gaseous W(CO)4(CNMe), name: tetracarbonyl(methyl isocyanide)tungsten by binary-encounter-Bethe (BEB) theory on Hartree-Fock orbitals with an ωB97M-V threshold (remark: not checked against measurements; its ionization threshold is unsure; Hartree-Fock's electronic state may differ from DFT's) -> electron collisional ionisation rate coefficient in a Maxwellian plasma with kT_e = 2 eV 1.8e-15 m³/s, electron collisional ionisation rate coefficient in a Maxwellian plasma with kT_e = 3 eV 8.5e-15 m³/s, electron collisional ionisation rate coefficient in a Maxwellian plasma with kT_e = 5 eV 3.8e-14 m³/s, electron collisional ionisation rate coefficient in a Maxwellian plasma with kT_e = 10 eV 1.6e-13 m³/s
otherwise H-covered Si(001)-2×1, reaction Si2Cl6(g) → Si2Cl5* + Cl* (dissociative adsorption) at the two atoms of one dimer (bare Si and bare Si), 2.36 nm² cell by r²SCAN+rVV10 (remark: its k-points omit Γ, so the gap may be too wide) -> energy of the slab's highest occupied state with respect to vacuum prior to reaction -5.15 eV, E_LUMO − E_vac of the slab before reaction -3.99 eV
zinc-blende Ge0.5Si0.5 (No. 216), Se replacing Ge, ordered model, charge +2 by HSE06 (remark: from a small supercell, whose images affect the defect strongly) -> Se-Si bond length (4 nearest Si atoms) 2.52 Å, Se–Si bond-stretching force constant (4 nearest Si neighbours) 2.6 eV/Å²
non-crystalline TiO2, reaction Ti-O + NH3 → Ti-NH2 + H-O of one molecule with one Ti-O bond, at one 1.82 Å bond picked as typical, with the attacked Ti bonded to 5 O, and the leaving O to 2 Ti at an angle of 146° to the bond by r²SCAN on r²SCAN+rVV10 geometries (remark: barely checked against measurements; a learned potential made the glass; other bonds change too; probably about 0.2 eV too low, to judge by coupled cluster on molecules; the search is unsure in glasses with a metal; the attacked bond doesn't fully break) -> ΔE‡ (relative to the separated gas molecule and glass) 2.47 eV, transition-state energy above the molecule's lowest state beside the bond 1.09 eV
Au2BaSb2 (No. 11), r2SCAN structure, axes b < a < c by HSE06 (remark: without dispersion, so weakly bound layers or chains may lie too far apart) -> average carrier speed at the Fermi level 8.28 ×10⁵ m/s
gaseous hafnium tetrafluoride (HfF4), Hf atom (bonded to 4 F), isolated molecule by r²SCAN ΔSCF on r²SCAN+rVV10 geometries (remark: its lab check passed, but lacked some of these elements; less sure for a transition metal in a compound) -> Hf 4f7/2 binding energy shift relative to Hf bonded to 4 Cl in gas-phase HfCl4 0.94 eV, initial-state Hf 4f7/2 chemical shift referenced to Hf bonded to 4 Cl atoms in the free HfCl4 molecule -0.47 eV, final-state relaxation contribution to the Hf 4f7/2 chemical shift from hafnium bonded to 4 chlorine atoms in the free HfCl4 molecule 1.41 eV
La2Al3Ge4 (Cmce), r2SCAN structure, axes a < c < b by PBEsol -> resistivity–mean free path product for transport along a, constant-λ approximation 17.8 ×10⁻¹⁶ Ω m², resistivity–mean free path product for transport along b, constant-λ approximation 52.6 ×10⁻¹⁶ Ω m², (ρ₀λ)_c, constant mean free path 30.1 ×10⁻¹⁶ Ω m², ρλ product (constant mean free path, from the direction-averaged conductivity) 27.6 ×10⁻¹⁶ Ω m²
Si2H6 adsorbed on fluorinated wurtzite ZnO(10-10), with 11.9 F per nm², coverage 0.75 per nm², intact by RPBE-D3//r²SCAN+rVV10 (remark: not checked against measurements; the surface is metastable, as it has a lower form; at best metastable, as a reacted form is lower in r2SCAN+rVV10) -> E_slab+ads − E_slab − E_ads,free -0.44 eV